DFT results

With MACE-MPA-0 (machine-learned potential), we obtain for Sc$_5$AlSb$_6$ [R3] a lowest zone-center optical phonon frequency (negative if imaginary) of 41.59 cm-1.

With DFT-r2SCAN, we obtain for CdMgTe$_2$ [P4/mmm] a lowest zone-center optical phonon frequency (negative if imaginary) of 36.41 cm-1.

With DFT-PBEsol, we obtain for Ca$_2$La$_4$Mn$_2$ON [I4/mmm] a lowest zone-center optical phonon frequency (negative if imaginary) of -42.66 cm-1.

Calculations on cinnabar (HgS) [P3$_2$21] (strained +2.25% in shear between [0001] and [1-100]) with HSE06+D3 yield a lowest zone-center optical phonon frequency (negative if imaginary) of 32.56 cm-1.

Calculations on CsNaLiTaS4 [I-4] with DFT-PBEsol yield a lowest zone-center optical phonon frequency (negative if imaginary) of 53.38 cm-1, an ε$_∞$ (isotropic average) of 4.212, an orientationally averaged refractive index in the long-wavelength limit of 2.052 and a n$_e$ − n$_o$ of 0.047.

Calculations on CaGe4O9 [C2] (+1% biaxial strain in the (010) plane, other dimensions held) with DFT-PBEsol yield a lowest zone-center optical phonon frequency (negative if imaginary) of 92.59 cm-1, an ε$_∞$ (isotropic average) of 3.604 and an orientationally averaged refractive index in the long-wavelength limit of 1.899.

Calculations on Pd10ZnIn [C2/m] with DFT-r2SCAN yield a lowest zone-center optical phonon frequency (negative if imaginary) of 88.75 cm-1.

Calculations on CdThF$_6$ [Fm-3m] with DFT-HSE06 yield a lowest zone-center optical phonon frequency (negative if imaginary) of 25.93 cm-1.